First-principles data

formula	space group	system	functional	remark	result
cubic MgPtSn	F-43m	-	HSE12	-	V/N 20.7 Å³ per atom
tetragonal Ta4Mn	I4/m	-	r2SCAN meta-GGA	-	V/N 16.6 Å³ per atom
hexagonal TaB4	P63/mmc	-	SevenNet-l3i5 (machine-learned potential)	-	G_VRH 136.6 GPa; E_Hill 352.4 GPa; C11 426.4 GPa; C12 138.3 GPa; C13 167.9 GPa; C33 831.4 GPa
trigonal ScCu2GaO4	P-3m1	pressurized to 4 GPa	PET-OMat-S+D3(BJ) (machine-learned potential)	-	average lattice thermal conductivity at 300 K 9.185 W/(m·K); lattice thermal conductivity κ_⊥ (normal to c) at 300 K 9.372 W/(m·K); c-axis κ_lat at 300 K 8.812 W/(m·K); average κ_L at 300 K (isotopically pure) 9.254 W/(m·K)
Zr2PdN	P63/mmc	-	GGA-PBEsol	-	electrical resistivity at 300 K 68.3 μΩ·cm
rhombohedral Sc2ZnGeO6	R3	+5.4% shear, axes [11-20] and [1-100]	r2SCAN meta-GGA	without LO-TO splitting	highest phonon wavenumber at q = 0 (without LO–TO splitting) 674 cm^-1
tetragonal GdAgGa2Al	I-4m2	-	HSE06 hybrid DFT	without LO-TO splitting	highest phonon wavenumber at q = 0 (without LO–TO splitting) 266 cm^-1
trigonal Si5C	P3m1	constrained to the Ge5C lattice	MS-PBEl	-	electronic DOS in a window of about ±0.2 eV centered on the Fermi energy 0.037 states/eV per atom